cubic CaRh (Pm$\bar{3}$m)
functional: r2SCAN+rVV10
total magnetic moment per atom: 0.00 μ_B/atom

RbLaNb2O7 (Imma)
functional: r²SCAN
mean atomic volume: 15.3 Å³/atom

CaYPd6 (P4/mmm), interstitial H
functional: r²SCAN
binding energy of a single interstitial H atom: 0.48 eV
volume occupied by a single inserted H atom: 2.7 Å³
total magnetic moment of the cell with one extra H atom relative to the pristine cell: 0.00 Bohr magnetons

PdHfF6 (R-3)
functional: r2SCAN+rVV10
mean atomic volume: 14.1 Å³/atom

monoclinic Ca$_{3}$(CN$_{2}$)S$_{2}$ (C2/m)
functional: r²SCAN
mass density: 2.48 g cm⁻³
energy relative to competing phases: 43 meV per atom
cohesive energy per atom: 5.37 eV per atom

triclinic Na$_{8}$(O$_{2}$)(PO$_{4}$)$_{2}$ (P$\bar{1}$)
functional: r²SCAN
mass density: 2.55 g cm⁻³
energy relative to competing phases: 27 meV per atom
cohesive energy per atom: 4.30 eV per atom

orthorhombic SrYO$_{2}$Cl (Cmcm)
functional: r2SCAN+rVV10
mean atomic volume: 20.1 Å³/atom

La3Cu4Ge4 (Immm), (107) surface
functional: RPBE
hydrogen adsorption energy calculated with the RPBE functional: -0.73 eV

ThP2 (Fm-3m)
functional: r2SCAN+rVV10
mass density: 6.50 g cm⁻³
energy relative to competing phases: 631 meV per atom
cohesive energy per atom: 5.12 eV per atom
electronic DOS g(E$_{F}$): 1.29 per eV per atom

Ge(iPr)Cl2(NHEt), 200 °C
functional: B3LYP-D3(BJ)
ΔE$_{r}$ on the oxide surface: -0.39 eV

orthorhombic Fe$_{5}$AlSi$_{4}$ (Cmmm), (010) facet
functional: RPBE
RPBE adsorption energy of H relative to that of CH$_{3}$: -1.17 eV

triclinic US2O9 (P-1, No. 2)
functional: r2SCAN+rVV10
mass density: 4.49 g cm⁻³
energy relative to competing phases: -22 meV per atom
cohesive energy per atom: 5.15 eV per atom

monoclinic GaAl$_{3}$O$_{6}$ (Cm)
functional: r²SCAN
shear modulus of elasticity: 103 GPa
Young's modulus of elasticity: 264 GPa

Si: silicon with 1 B and 2 Zn added, and 1 Si removed, in charge state +1, structure e18ee6
functional: PBEsol
E − E$_{initial}$: -2.23 eV

rhombohedral Ga$_{2}$Ti$_{4}$N$_{3}$ (R$\bar{3}$m)
functional: r²SCAN
total magnetic moment per atom: 0.00 μ_B/atom

monoclinic Cu$_{2}$Al$_{2}$SeS$_{3}$ (Pm)
functional: HSE
calculated minimum direct energy gap: 2.77 eV